Calculated properties

r²SCAN predicts that the (001) surface of CuPdBiSe3 (P212121) (20.0 Å film) has an ionization energy of 5.2 eV. HISS+SOC gives a K3BiO4(110) slab (P-1, triclinic) (7.6 Å thick film) an ionization energy of 5.7 eV. r²SCAN+D4+SOC predicts that a BaAlSiF(100) slab (P4/nmm, tetragonal) (4.2 Å thick film) has an ionization energy of 3.7 eV. mTASK gives an AgAlSe2(11-20) slab (P3m1, trigonal) (3.7 Å thick film) an ionization energy of 6.0 eV. WC predicts that a CsTlO2(11-20) slab (R-3m, rhombohedral) (3.5 Å thick film) has an ionization energy of 4.2 eV. PBEsol gives the (11-20) surface of Li2SrSe2 (P-3m1) (8.6 Å film) an ionization energy of 4.8 eV. HSE06 predicts that an Ag2SiTe3(010) slab (P21/c, monoclinic) (3.6 Å thick film) has an ionization energy of 5.7 eV. r²SCAN+rVV10 gives an α-RuP4(010) slab (P21/c, monoclinic) (9.3 Å thick film) an ionization energy of 5.4 eV. mBEEF gives a two-dimensional crystal of In3Ga3SSe5 (Cm, monoclinic) (2L) (remark: doubtful) an ionization energy of 6.1 eV. AM05 predicts that a two-dimensional crystal of Ga4TeSeS2 (remark: doubtful) has an ionization energy of 5.2 eV. r²SCAN+rVV10 predicts that a SrPb2Te3(11-20) slab (P-3m1, trigonal) (6.9 Å thick film) has an ionization energy of 4.4 eV. r²SCAN gives the (100) surface of LaInOSe2 (P4/nmm) (8.2 Å film) an ionization energy of 4.8 eV. HSE06 predicts that an Ag2SO3(001) slab (P21/c, monoclinic) (4.7 Å thick film) has an ionization energy of 6.5 eV. r²SCAN predicts that a GaAl4P2As3(11-20) slab (R3m, rhombohedral) (5.9 Å thick film) has an ionization energy of 5.6 eV. vdW-DF2 predicts that the (11-20) surface of Cs2Y2S3Te (P3m1) (10.3 Å film) has an ionization energy of 3.9 eV. HSE06 predicts that a thin film exposing the (010) face of Ge3O4 (slab thickness of about 12 Å) has an ionization energy of 6.3 eV. PBEsol+D3(BJ) gives a Ga2AlP2Sb(010) slab (Cm, monoclinic) (8.0 Å thick film) an ionization energy of 5.2 eV. MGGAC gives a Ti2PtSi2(100) slab (P4/mbm, tetragonal) (6.2 Å thick film) an ionization energy of 4.1 eV. LDA gives a two-dimensional crystal of SrMg2I6 (C2/m, monoclinic) (2L) an ionization energy of 6.5 eV. PBEsol+SOC gives a HoOH(110) slab (F-43m, cubic) (3.7 Å thick film) an ionization energy of 4.2 eV. vdW-DF2 gives a thin film exposing the (001) face of RbAgS3 (~10 Å thick, indexed on the ordered crystal's axes, outermost S replaced by Se) an ionization energy of 5.1 eV. HSE06 gives a thin film exposing the (100) face of BeTl2SiTe4 (~8 Å thick, indexed on the ordered crystal's axes, outermost Te replaced by S) an ionization energy of 6.2 eV. PBEsol+D3(BJ) predicts that a sheet of AsP (P2/m) (1 layer) has an ionization energy of 5.8 eV. MGGAC gives the (001) surface of K2IrCl2Br4 (C2/m) (11.7 Å film) an ionization energy of 6.5 eV. HISS gives a SrCaNCl(11-20) slab (R3m, rhombohedral) (7.5 Å thick film) an ionization energy of 3.2 eV. r²SCAN gives a KGaSe2(001) slab (C2/c, monoclinic) (16.1 Å thick film) an ionization energy of 5.6 eV. LDA predicts that the (11-20) surface of MgPb4S2Se3 (R3m) (6.2 Å film) (remark: doubtful: the cells may differ in a second way, such as a distortion that only some of them made, so their differences needn't come from the stated change) has an ionization energy of 4.9 eV. HSE12 predicts that the (100) surface of CdZn4SSe4 (I-4m2) (4.0 Å film) has an ionization energy of 6.4 eV. PBEsol gives a NaYTl2Cl6(11-20) slab (R-3, rhombohedral) (11.3 Å thick film) an ionization energy of 6.8 eV. r²SCAN+D3(BJ) gives a Cs2ReFBr5(100) slab (I4mm, tetragonal) (11.2 Å thick film) (remark: not the ground state) an ionization energy of 5.9 eV. PBEsol gives the (10-11) surface of Lu2O3 (R-3c) (9.2 Å film) an ionization energy of 5.1 eV. HSE06 gives a GaAl4P4As(010) slab (Cm, monoclinic) (5.8 Å thick film) an ionization energy of 6.0 eV.